Computed values

Ga/F co-substituted polar orthorhombic Hf0.5Zr0.5O2, Ga at 6.25% of the cation sublattice and F at 3.12% of the anion sublattice, fully relaxed, one Hf15Zr15Ga2O62F2 SQS, uniform switching through the tetragonal P4_2/nmc structure; HSE06 on r²SCAN+rVV10 geometries (remark: the tetragonal structure is distorted); theoretical electronic band gap (at the transition state) 5.85 eV
a bilayer of MoSSe (Se-Mo-S from the bottom) on WSe2 in AbA BaB stacking, sites lettered from the bottom, anions in capitals, strained to a common lattice; r²SCAN+rVV10 (remark: not checked against measurements); theoretical electronic band gap 1.27 eV
AlN (wurtzite), Er content 16.7% of cation sites, zero stress, single Al40Er8N48 SQS, homogeneous polarization switching via the nonpolar h-BN-like phase; HSE06 on r²SCAN+rVV10 geometries (remark: 4f levels left out); theoretical electronic band gap (at the transition state) 3.34 eV
Al,Gd-codoped polar orthorhombic (Pca2_1) HfO2 with Al on 3.12% and Gd on 3.12% of the cation sites and compensating vacancies on 1.56% of the O sites, zero stress, single Hf30AlGdO63 SQS cell, homogeneous polarization switching with polar and spacer layers interchanged; HSE06 on r²SCAN+rVV10 geometries (remark: another path to the same state is lower; 4f levels left out); theoretical electronic band gap (at the transition state) 5.48 eV
Ge-doped tetragonal Hf0.5Zr0.5O2 (P42/nmc) with 6.25% of the cation sites substituted, lattice-matched to the polar phase's (111) plane under +3% biaxial strain, own minimum-energy orientation, cation disorder from a single Hf15Zr15Ge2O64 SQS; HSE06 on r²SCAN+rVV10 geometries (remark: not checked against measurements; the tetragonal cell is distorted, and is tetragonal only on average); theoretical electronic band gap (counting any defect levels) 5.83 eV
rutile TiO2 with 1 Ti replaced by Ge in a supercell of 8 formula units, (110) thin film commensurately strained to RuO2, film space group Cm; PBEsol (remark: not checked against measurements; for one orientation of the dopants); theoretical electronic band gap 1.91 eV
polar orthorhombic (Pca21) Hf0.5Zr0.5O2 with Sc on 6.25% of the cation sites and compensating vacancies on 1.56% of the O sites, (111) film at 0% biaxial strain, one quasi-random Hf15Zr15Sc2O63 cell; HSE06 on r²SCAN+rVV10 geometries (remark: not checked against measurements); theoretical electronic band gap (counting any defect levels) 5.02 eV
parallel bilayer of PtS2 on H-MoTe2 in AbA BcA stacking, stacking listed bottom to top, anions in uppercase, layers strained to a common in-plane lattice constant; HSE06 on r²SCAN+rVV10 geometries (remark: not checked against measurements); theoretical electronic band gap 1.16 eV
polar orthorhombic (Pca21) ZrO2 with Sc on 6.25% of the cation sites and compensating vacancies on 1.56% of the O sites, (001) film at +1% biaxial strain, one quasi-random Zr30Sc2O63 cell, lowest unconstrained path found for polarization reversal in 32 formula units; HSE06 on r²SCAN+rVV10 geometries; theoretical electronic band gap (at the transition state) 5.22 eV
zinc blende GaN with La on 33.3% of the cation sites, stress-free, one quasi-random Ga32La16N48 cell; HSE06 on r²SCAN+rVV10 geometries (remark: this method missed its lab check); theoretical electronic band gap (counting any defect levels) 2.52 eV
rutile TiO2 codoped with 1 Al_Ti and 1 Ta_Ti per 8 f.u., fully strained (110) epilayer on SnO2, lowest-energy configuration sampled, SG Cm; HSE06 on r²SCAN+rVV10 geometries (remark: not checked against measurements; functionals give different space groups; for one orientation of the dopants); theoretical electronic band gap 3.59 eV
antipolar orthorhombic (Pbca) ZrO2 with Ge on 12.5% of the cation sites, with the dopants clustered on neighbouring sites, no applied stress or strain, modeled with a Zr28Ge4O64 cell; PBEsol (remark: not checked against measurements); theoretical electronic band gap (counting any defect levels) 3.27 eV
GaN, layered hexagonal, buckling suppressed by constraint, Sc dopant on 41.7% of cation sites, Ga28Sc20N48 SQS supercell, one configuration, coherent with wurtzite (0001) at -3% biaxial strain; PBEsol (remark: the same calculation in HSE06 missed its lab check); theoretical electronic band gap (counting any defect levels) 2.21 eV
polar Pca2₁ ZrO2 containing B on 6.25% of cation sites together with compensating O-site vacancies on 1.56% of O sites, stress-free, single Zr30B2O63 special quasirandom structure, lowest-barrier path found without constraints for polarization reversal in 32 formula units; HSE06 on r²SCAN+rVV10 geometries (remark: the saddle is unconfirmed); theoretical electronic band gap (at the transition state) 5.55 eV
bilayer WSe2 on monolayer MoSe2 with the bottom-to-top stacking sequence AbA/CaC/AcA, stacking listed bottom to top, anions in uppercase, layers strained to a common in-plane lattice constant; HSE06 on r²SCAN+rVV10 geometries (remark: not checked against measurements); theoretical electronic band gap 1.57 eV
bilayer of WSSe (Se-W-S from the bottom) on MoSSe (Se-Mo-S from the bottom) in AbA CbC stacking, stacking listed bottom to top, anions in uppercase, layers strained to a common in-plane lattice constant; LDA (remark: not checked against measurements); theoretical electronic band gap 0.91 eV
GaN (wurtzite), La content 25% of cation sites, σ = 0, single SQS configuration, Ga36La12N48; HSE06 (remark: this method missed its lab check); theoretical electronic band gap (counting any defect levels) 2.37 eV
polar orthorhombic (Pca21) HfO2 with Y on 6.25% of the cation sites, Ti on 3.12% of the cation sites and compensating vacancies on 1.56% of the O sites, stress-free, one quasi-random Hf29Y2TiO63 cell; HSE06 (remark: not checked against measurements); theoretical electronic band gap (counting any defect levels) 4.42 eV
rutile TiO2/SnO2 (100) superlattice, P2/m symmetry, alternating blocks of 5 and 1 cation planes, mechanically free; LDA (remark: not checked against measurements; the rutile cell can't hold a distortion that may lower it); theoretical electronic band gap 1.85 eV
perovskite-type CaHfO3, P-1 phase, (110) film, biaxial strain of 0%; DD-PBE0 on r²SCAN+rVV10 geometries (remark: not checked against measurements); theoretical electronic band gap 6.63 eV
rutile TiO2 with 2 Al for Ti and 1 O vacancy in 8 formula units, lowest arrangement found, (110) film strained 50% of the way to the lattice of SnO2, space group P1; DD-PBE0 on r²SCAN+rVV10 geometries (remark: not checked against measurements); theoretical electronic band gap 3.80 eV
wurtzite Al0.67Sc0.33N with Gd on 2.08% of the cation sites, stress-free, one quasi-random Al31Sc16GdN48 cell; r2SCAN (remark: the same calculation in HSE06 missed its lab check; 4f levels left out); theoretical electronic band gap (counting any defect levels) 3.74 eV
zinc blende AlN with Zn on 18.8% of the cation sites and compensating vacancies on 6.25% of the N sites, stress-free, one quasi-random Al39Zn9N45 cell; LDA (remark: the same calculation in HSE06 missed its lab check); theoretical electronic band gap (counting any defect levels) 1.19 eV
monolayer MoSe2 on a polar monolayer of CuBiP2Se6, 2×2 on 1×1 cells, the polar layer strained to fit, the polar layer's dipole away from MoSe2, which lies on its side without the Cu; HSE06 on r²SCAN+rVV10 geometries (remark: not checked against measurements); theoretical electronic band gap 1.57 eV
HfO2 with the monoclinic P21/c structure and 6.25% cationic substitution by Ti, lattice-matched to the polar phase's (001) plane under -2% biaxial strain, own minimum-energy orientation, cation disorder from a single Hf30Ti2O64 SQS; HSE06 on r²SCAN+rVV10 geometries (remark: not checked against measurements); theoretical electronic band gap (counting any defect levels) 4.79 eV
ZrO2 (polar orthorhombic, No. 29) doped with La and Nb on 12.5% and 12.5% of the cation sites respectively, σ = 0, single SQS configuration, Zr24La4Nb4O64; HSE06 on r²SCAN+rVV10 geometries (remark: not checked against measurements; the polar phase is strongly distorted); theoretical electronic band gap (counting any defect levels) 4.74 eV
RP-phase Sr3Ti2O7 with 2 Sn_Ti per 2 f.u., lowest-energy configuration found, relaxed to zero stress, space group P21/m; HSE06 on r²SCAN+rVV10 geometries (remark: not checked against measurements); theoretical electronic band gap 5.04 eV
vacancy-compensated antipolar Pbca-ZrO2 (6.25 cation% La, 3.12 cation% Ce, 1.56% of O sites vacant), σ = 0, single SQS configuration, Zr29La2CeO63; PBEsol (remark: not checked against measurements); theoretical electronic band gap (counting any defect levels) 2.14 eV
tetragonal (P42/nmc) ZrO2 with Gd on 6.25% of the cation sites and compensating vacancies on 1.56% of the O sites, clamped to the polar phase's (001) plane at -2% biaxial strain, in its own lowest orientation, one quasi-random Zr30Gd2O63 cell; HSE06 on r²SCAN+rVV10 geometries (remark: not checked against measurements; 4f levels left out); theoretical electronic band gap (counting any defect levels) 5.60 eV
Pca2₁ ZrO2 with 6.25% Ce on the cation sites, (111) film, +2% biaxial strain, Zr30Ce2O64 SQS cell, homogeneous polarization switching with polar and spacer layers interchanged; HSE06 on r²SCAN+rVV10 geometries; theoretical electronic band gap (at the transition state) 4.09 eV
antipolar Pbca-Hf0.5Zr0.5O2 with 6.25% of the host cations replaced by aluminum and 1.56% of the oxygen sites left vacant to compensate, lattice-matched to the polar phase's (001) plane under -3% biaxial strain, own minimum-energy orientation, cation disorder from a single Hf15Zr15Al2O63 SQS; LDA (remark: not checked against measurements); theoretical electronic band gap (counting any defect levels) 3.55 eV
AlN (wurtzite), Lu content 8.33% of cation sites, (0001) film, +2% biaxial strain, one Al44Lu4N48 SQS, lowest-barrier unconstrained switching path found, 48 f.u.; HSE06 on r²SCAN+rVV10 geometries; theoretical electronic band gap (at the transition state) 4.44 eV